1. tetragonal CaHI (P4/nmm): optB86b-vdW density 4.01 g/cm³, energy above competing phases -35 meV/atom [observed: density 3.65 g/cm³ (PbClF type, 298 K)]
2. orthorhombic Cu₈KSe₂ (Cmmm): DFT (r2SCAN) density 6.77 g/cm³, cohesive energy 3.63 eV/atom, states at Fermi level 0.232 per eV per atom
3. beta-BeO: DFT (r2SCAN) density 2.92 g/cm³, energy above competing phases 15 meV/atom, cohesive energy 6.28 eV/atom [observed: density 2.69 g/cm³ (beta, tetragonal); BeO (P63mc): cohesive energy 1183.1 kJ/mol (298 K, enthalpy of atomisation at 298.15 K)]
4. rhombohedral Hg₂Mg₁₅Sr₂ (R3̄m): DFT (r2SCAN) density 3.28 g/cm³, energy above competing phases 58 meV/atom, cohesive energy 1.67 eV/atom, states at Fermi level 0.45 per eV per atom